| Compound | Symmetry | Case | Functional | Remark | Result |
|---|---|---|---|---|---|
| γ-Ca2SiO4 | Pnma | interstitial H, in the growth that favours it most | r2SCAN with HSE06 band edges | - | formation energy with the Fermi level at midgap 1.15 eV |
| Cd₀.₄₈₆Zn₀.₅₁₄Te | F-43m, no. 216 | random solid solution | r2SCAN+rVV10 | - | ΔE_mix 9.2 meV per atom; interaction parameter Ω 0.073 eV per shared site; mass per unit volume 5.76 g cm⁻³; deviation from Vegard's law, (V − V_Vegard)/V_Vegard -0.3 % |
| B₂Ru₃Y | P6/mmm, no. 191 | (11-20) surface, top layer half a plane of Ru, then YRuB₂ | DFT-r2SCAN | - | average surface stress (fxx + fyy)/2 (positive in tension) 1.1 N/m |
| RuTi₂V₂ | I4/mmm, no. 139 | (001) surface, top layer Ti, then Ru and, on the other side, top layer V, then V | DFT-r2SCAN | - | averaged surface energy E_surf 2.36 J/m^2; mean tensile surface stress averaged over in-plane directions 2.5 N/m |
| O₅SiZn₂ | Imm2, no. 44 | (100) surface, top layer 2 Zn, then 2 O, from the bulk band edges | DFT-HSE06 | - | E_vac − E_CBM 3.44 eV |
| palladium ditelluride (PdTe₂) | P-3m1, no. 164 | isolated Si solute atom | r2SCAN+rVV10 | it replaces Pd | solution energy at the solubility limit 0.26 eV; change in volume on solute incorporation 0.4 Å³ per solute atom |
| As₃SbSe₆ | P2₁/m, no. 11 | N substituting for Se, 2e site, x = 0.6, y = 0.25, z = 0.44, in the growth limit that most favours the defect | r2SCAN+rVV10 with HSE06 band edges | - | formation energy in the +1 charge state with the Fermi level at the valence band maximum 3.48 eV; formation energy in the 0 charge state with the Fermi level at the valence band maximum 2.71 eV; formation energy in the -1 charge state with the Fermi level at the valence band maximum 2.71 eV |
| Ag₂LiPS₄ | I-42m, no. 121 | Cd substituting for Ag | r2SCAN with HSE06 band edges | - | no. of unpaired e⁻ (charge +1) 0.00; no. of unpaired e⁻ (charge 0) 1; no. of unpaired e⁻ (charge -1) 0.00 |
| B-type scandium oxide | - | Zr substituting for Sc, 4i site at (0.14, 0, 0.49) | r2SCAN with HSE06 band edges | further charges may be stable | (+/0) thermodynamic transition level below the conduction band edge 0.67 eV |
| TiS2 | R-3m | N on S's site, in the growth that favours it most | r2SCAN+rVV10 with HSE06 band edges | - | formation energy with the Fermi level at midgap 1.57 eV |
| Bi2WO4(TeO3)2 | C2/c | Er on Bi's site, in the growth that favours it most | r2SCAN+rVV10 with HSE06 band edges | - | formation energy in the +2 charge state with the Fermi level at the valence band maximum 0.19 eV; formation energy in the +1 charge state with the Fermi level at the valence band maximum 0.02 eV; formation energy in the 0 charge state with the Fermi level at the valence band maximum 0.33 eV |
| Ca₂PdPtZn | Imm2, no. 44 | (010) surface, top layer Ca, then PdPtZn | DFT-r2SCAN | - | electron work function 2.32 eV |